DD-PBE0 on HSE06 geometries run on 4H-carborundum, mercury at the silicon position, 4H polytype, charge -1, spin 1/2, on the hexagonal site of Si, about C1 symmetry, nucleus: Si with 4 C at 1.85 to 1.89 Å, 1.85 Å from the atom with the most spin (remark: rough, as it's sensitive to the k-mesh; the isotropic part lacks core polarization) finished: isotropic hyperfine interaction with the ²⁹Si nucleus = 23.5 MHz, ²⁹Si dipolar hyperfine coupling T (A∥ = a_iso + 2T) = -0.99 MHz
HSE06 hybrid DFT run on diamond cubic elemental silicon, substitutional germanium paired with substitutional gold, charge 0, spin 3/2, about C3v symmetry, nucleus: Si with 4 Si at 2.34 to 2.36 Å, 3.87 Å from the atom with the most spin, mean of 6 alike (remark: the ground state is unsure; the isotropic part lacks core polarization) finished: isotropic hyperfine interaction with the ²⁹Si nucleus = -3.73 MHz, ²⁹Si dipolar hyperfine coupling T (A∥ = a_iso + 2T) = -1.33 MHz